Ga0.889Al0.111Sb [F-43m], random solid solution by HSE06 → L-point conduction-band edge relative to the valence-band top 1.12 eV, separation between the VBM and the conduction-band edge close to wave vector (0.39, 0.39, 0.39) 1.18 eV, separation between the VBM and the conduction-band edge close to wave vector (0.89, 0, 0) 1.42 eV
La0.375Bi0.625VO4 [I41/amd], random solid solution by HSE06 → band gap to the lowest conduction state at the zone centre (Γ) 4.37 eV, bandgap to the lowest conduction state at the zone-edge wave vector (0.5, 0, 0.5) 4.42 eV
Cd0.5Zn0.5GeP2 [I-42d], random solid solution by HSE06 → separation between the VBM and the conduction-band edge close to wave vector (0.14, 0, 1) 1.96 eV
Cu2Zn0.5Mg0.5SiSe4 [Pmn21], random solid solution by HSE06 → separation between the VBM and the conduction-band edge close to wave vector (0, 0, 0.4) 2.27 eV
Hf0.233Zr0.767S3 [P21/m], random solid solution by HSE06 → band gap to the lowest conduction state at the zone centre (Γ) 2.02 eV, bandgap to the lowest conduction state at the zone-edge wave vector (0.5, 0, 0) 2.42 eV
GaP0.745As0.255 [F-43m], random solid solution by HSE06 → L-point conduction-band edge relative to the valence-band top 2.28 eV, separation between the VBM and the conduction-band edge close to wave vector (0.35, 0.35, 0.35) 2.48 eV
Ba1.75Sr0.25SiO4 [Pnma], random alloy by HSE06 → separation between the VBM and the conduction-band edge close to wave vector (0, 0.22, 0.18) 6.80 eV
BaMo0.75W0.25O4 [I41/a], random solid solution by HSE06 → bandgap to the lowest conduction state at the zone-edge wave vector (0, 0, 1) 5.74 eV, separation between the VBM and the conduction-band edge close to wave vector (0.38, 0.36, 1) 5.79 eV, separation between the VBM and the conduction-band edge close to wave vector (0.3, 0.06, 1) 5.85 eV
Ga1.5B0.5Se3 [Cc], random solid solution by HSE06 → separation between the VBM and the conduction-band edge close to wave vector (0.36, 1, −0.37) 2.19 eV, bandgap to the lowest conduction state at the zone-edge wave vector (0.5, 0.5, −0.5) 2.43 eV, bandgap to the lowest conduction state at the zone-edge wave vector (0, 1, 0) 2.59 eV
HfSTe [P-3m1], random solid solution by HSE06 → E_c(M) − E_VBM 0.82 eV, separation between the VBM and the conduction-band edge close to wave vector (0, 0.29, 0.26) 0.94 eV
Ga0.1In0.9TaO4 [P2/c], random alloy by HSE06 → separation between the VBM and the conduction-band edge close to wave vector (0.29, 0.49, 0.35) 5.54 eV, bandgap to the lowest conduction state at the zone-edge wave vector (0, 0.5, 0) 5.61 eV, band gap to the lowest conduction state at the zone centre (Γ) 5.70 eV
Ge0.629Pb0.371Te [R3m], random solid solution by HSE06 → separation between the VBM and the conduction-band edge close to wave vector (0.37, 0, 0.44) 1.25 eV, bandgap to the lowest conduction state at the zone-edge wave vector (0, 0, 1.5) 1.52 eV
As2S0.75Se2.25 [P21/c], random solid solution by HSE06 → band gap to the lowest conduction state at the zone centre (Γ) 2.18 eV, separation between the VBM and the conduction-band edge close to wave vector (0.23, 0.31, −0.28) 2.19 eV
Al0.108Ga0.892P [F-43m], random solid solution by HSE06 → band gap from the valence band maximum to the conduction band edge at X 2.28 eV, L-point conduction-band edge relative to the valence-band top 2.60 eV
Sr0.75Ca0.25WO4 [I41/a], random alloy by HSE06 → separation between the VBM and the conduction-band edge close to wave vector (0.36, 0.54, 0) 6.22 eV
La0.75Y0.25ScO3 [Pnma], random solid solution by HSE06 → separation between the VBM and the conduction-band edge close to wave vector (0.05, 0.04, 0.25) 6.01 eV, bandgap to the lowest conduction state at the zone-edge wave vector (0.5, 0, 0.5) 6.29 eV